Calculated properties

Q: What does r2SCAN+U+rVV10 give for Ni4MgO8 (R-3m)?
A: The smallest vertical gap to the next band up among states near the conduction band edge is 0.00 eV, the m*e along the lightest axis is 1.29 m_0, the effective electron mass mn* in the direction of largest mass is 1.60 m_0, the energy of the lowest opposite-spin conduction state above the conduction band minimum is 0.00 eV, the energy separation to the next conduction band at the CBM is 0.01 eV and the minimum VB1–VB2 splitting over states near the VBM is 0.27 eV.

Task: estimate the r2SCAN+rVV10 result for As2S9 (C2221).
Answer: smallest vertical gap to the next band up among states near the conduction band edge 0.00 eV, m*e along the lightest axis 0.75 m_0, effective electron mass mn* in the direction of largest mass 1.62 m_0, energy of the lowest opposite-spin conduction state above the conduction band minimum 0.00 eV, energy separation to the next conduction band at the CBM 0.15 eV and minimum VB1–VB2 splitting over states near the VBM 0.00 eV